Simulation summary

r2SCAN run on VCu₂ (P6/mmm) finished: states at the Fermi level = 0.28 per eV per atom
r2SCAN run on YbPdAl2 (Cmcm) finished: states at the Fermi level = 0.82 per eV per atom
r2SCAN run on CaZn₂ (P6/mmm) finished: states at the Fermi level = 0.62 per eV per atom
r2SCAN run on Ag₃Sb (Pmmn) finished: states at the Fermi level = 0.20 per eV per atom
r2SCAN run on Mn2FePd5 (I4/mmm) finished: states at the Fermi level = 0.56 per eV per atom
r2SCAN run on Mg2NiCr3S8 (R-3m) finished: states at the Fermi level = 0.15 per eV per atom
r2SCAN run on Sc₃Mg₂Cu₂ (Cmmm) finished: states at the Fermi level = 0.89 per eV per atom
r2SCAN run on CrNi₁₅Sb₄ (P4/mmm) finished: states at the Fermi level = 0.75 per eV per atom
r2SCAN run on GdMn₁₂ (Imm2) finished: states at the Fermi level = 0.42 per eV per atom
r2SCAN+rVV10 run on B2 SnTe finished: states at the Fermi level = 0.70 per eV per atom
r2SCAN run on ordered MgIn₁.₇₅Al₀.₂₅ (P3̄m1) finished: states at the Fermi level = 0.42 per eV per atom
r2SCAN run on Eu2ZnP2 (Cmc21) finished: states at the Fermi level = 0.15 per eV per atom
r2SCAN run on Zr₄PdN₂ (Cmcm) finished: states at the Fermi level = 0.56 per eV per atom
r2SCAN run on Pd3Au4In (Immm) finished: states at the Fermi level = 0.37 per eV per atom
r2SCAN run on Fe₄CoAl (P4/mmm) finished: states at the Fermi level = 0.59 per eV per atom
r2SCAN run on Sr₂Pd₃In₆ (P6̄2m) finished: states at the Fermi level = 0.41 per eV per atom